DFT results

Task: estimate the RPBE//r2SCAN+rVV10 result for the reaction N-H* + Hf(NEtMe)4 → N-Hf(NEtMe)3* + HNEtMe (first ligand exchange) on Si(100)-(2×1), with one NH2 and one H on each dimer, and every NH2 on the same side of the row (1.18 nm² cell) (remark: not checked against measurements).
Answer: adsorption energy before reaction, E(adsorbed) − E(separated) 0.82 eV, ΔE_rxn from the separated reactants to the separated products 0.08 eV, ΔE_rxn from the separated reactants to the separated products, at the most favourable site found 0.17 eV, reaction energy to the adsorbed product state, referenced to the separated reactants, before desorption 1.15 eV and product desorption energy -1.08 eV

Task: estimate the HSE06-D3(BJ)//r2SCAN+rVV10 with a ωB97M-V cluster correction result for the etch step (*O)3Si(CH3) + HCl(g) → (*O)3SiCl + CH4(g) (HCl replacing CH3) on α-cristobalite SiO2(101) with 4.9 single silanols per nm² (1.63 nm² cell) (remark: not checked against measurements).
Answer: E_ads = E(surface + reactant) − E(surface) − E(reactant) -0.39 eV, ΔE (separated reactants → separated products) -0.85 eV, E(adsorbed products) − E(separated reactants) -0.99 eV and desorption energy of the gas-phase product 0.15 eV